Computed values

| Formula | Symmetry | System | Theory | Result |
|---|---|---|---|---|
| TlLuTe2 | R-3m | - | r2SCAN+rVV10 | highest phonon frequency ω_max 160 cm⁻¹; zone-center wavenumber ν_LO of the highest longitudinal mode 160 cm⁻¹; first moment of the normalized phonon density of states 82 cm⁻¹; Debye temperature from the first moment of the phonon density of states 158 K; width of the largest phonon bandgap 0 cm⁻¹; energy of zero-point lattice vibrations 15.3 meV per atom |
| PtNiO₃ | R3̄, #148 | - | r2SCAN+U | r.m.s. amplitude of thermal vibration of Ni along the c-axis at T = 298 K 0.066 Å; u_rms of Ni perpendicular to c at 298 K 0.063 Å; r.m.s. amplitude of thermal vibration of Pt along the c-axis at T = 298 K 0.053 Å; u_rms of Pt perpendicular to c at 298 K 0.047 Å; r.m.s. amplitude of thermal vibration of O along the c-axis at T = 298 K 0.071 Å; u_rms of O perpendicular to c at 298 K 0.066 Å |
| SrMnO₄B | Pnma, #62 | - | r2SCAN+U and HSE06 | ε(0) 10.8 |
| AlHf₄C₃ | P6₃/mmc, #194 | - | r2SCAN | r.m.s. amplitude of thermal vibration of Hf along the c-axis at T = 298 K 0.051 Å; u_rms of Hf perpendicular to c at 298 K 0.049 Å; r.m.s. amplitude of thermal vibration of Al along the c-axis at T = 298 K 0.061 Å; u_rms of Al perpendicular to c at 298 K 0.121 Å; r.m.s. amplitude of thermal vibration of C along the c-axis at T = 298 K 0.063 Å; u_rms of C perpendicular to c at 298 K 0.058 Å |
| ZrAg₂TeO₆ | R3̄, #148 | for T = 300 K | r2SCAN | lattice thermal conductivity κ_L 4.0 W/(m·K); κ_lat without phonon-isotope scattering 4.0 W/(m·K); lattice thermal conductivity at a grain size of 100 nm 3.3 W/(m·K); lattice contribution to the thermal diffusivity 1.5 mm²/s; volumetric heat capacity at constant volume 2.71 MJ/(m³ K); heat-capacity-weighted anharmonic phonon linewidth as a percentage of frequency 2.8 |
| Tl2PbZrS4 | C2/c | - | r2SCAN and r2SCAN+rVV10 | largest ω_LO among the polar modes 317 cm⁻¹ |
| HgHo₂O₄ | C2/m, #12 | - | r2SCAN | conduction-band Fröhlich electron–phonon coupling constant 2.62; stabilisation energy of the electron polaron 157 meV; electron polaron mass 2.1 m₀; ⟨ħω_LO⟩ 57 meV |
| Fe₂CaSi₄O₁₂ | C2, #5 | for T = 300 K | r2SCAN+U | third-order force as a percentage of the second-order force for classical thermal displacements 13; four-phonon percentage of the total scattering rate of heat-carrying phonons 8; coherence contribution to lattice thermal conductivity in percent 8 |
| RbSbO₂ | C2/c, #15 | - | r2SCAN | conduction-band Fröhlich electron–phonon coupling constant 3.51; stabilisation energy of the electron polaron 153 meV; electron polaron mass 2.4 m₀; dimensionless Fröhlich hole–phonon coupling constant 6.98; ⟨ħω_LO⟩ 41 meV |
| SmCsS₂ | R3̄m, #166 | - | r2SCAN+rVV10 and r2SCAN | ⟨ħω_LO⟩ 33 meV |
| LiInP2O7 | P21 | - | r2SCAN | root-mean-square displacement of phosphorus atoms along a at 298 K 0.075 Å; rms displacement u_rms of P along [010] at T = 298 K 0.077 Å; r.m.s. amplitude of thermal vibration of P along the c-axis at T = 298 K 0.074 Å; root-mean-square displacement of oxygen atoms along a at 298 K 0.104 Å; rms displacement u_rms of O along [010] at T = 298 K 0.097 Å; r.m.s. amplitude of thermal vibration of O along the c-axis at T = 298 K 0.107 Å |
| Hf₇Ca₂O₁₆ | R3̄, #148 | - | r2SCAN | average phonon frequency of the Ca atoms 192 cm⁻¹; average phonon frequency of the Hf atoms 164 cm⁻¹; average phonon frequency of the O atoms 451 cm⁻¹ |
| ScInB₂O₆ | R3̄, #148 | electrons in the conduction band | HSE06 with spin–orbit coupling | thermoelectric power (TEP) at 900 K with doping of 1e+18 per cubic centimetre -608 μV K⁻¹; thermoelectric power (TEP) at 900 K with doping of 1e+19 per cubic centimetre -411 μV K⁻¹; thermoelectric power (TEP) at 900 K with doping of 1e+20 per cubic centimetre -228 μV K⁻¹; thermoelectric power (TEP) at 900 K with doping of 1e+21 per cubic centimetre -118 μV K⁻¹ |
| Sr2Ga2SiO7 | P21 | at 600 K | r2SCAN | median phonon MFP for thermal transport 19 nm; v_median of heat-carrying phonons 3.0 km s⁻¹; thermal-conductivity-weighted median phonon lifetime 5.5 ps |
| FeNiZnF₆ | P4₂nm, #102 | - | r2SCAN+U and HSE06 | ε(0) 6.2 |
| C₄H₁₄F₅N₂Sc | Ibam, #72 | - | r2SCAN+rVV10 | highest phonon frequency ω_max 3492 cm⁻¹; zone-center wavenumber ν_LO of the highest longitudinal mode 3492 cm⁻¹; first moment of the normalized phonon density of states 1178 cm⁻¹; Debye temperature from the first moment of the phonon density of states 2260 K; width of the largest phonon bandgap 1305 cm⁻¹; energy of zero-point lattice vibrations 219.1 meV per atom |